Calculated properties

r2SCAN meta-GGA predicts that Co3Ni13 (space group Amm2) has a B0 of 220 GPa.
r2SCAN meta-GGA predicts that V2Al (space group Fmmm) (remark: the magnetic order is undecided) has a max. atomic moment of 0.52 μB, a saturation magnetization of 0.00 T, an abs(P(EF)) of 0.00 % and an E(lowest non-FM order) − E(FM) of -1 meV per magnetic atom.
r²SCAN+rVV10 predicts that Cs2Th2Te5 (space group Cmce) has a formation enthalpy of -1.48 eV atom⁻¹.
r2SCAN meta-GGA predicts that Ba2CaO3 (space group Fddd) has a crystal density of 5.38 g/cm^3, a signed distance to the hull of all other phases (positive above) of 84 meV per atom and an atomisation energy per atom of 5.27 eV atom⁻¹.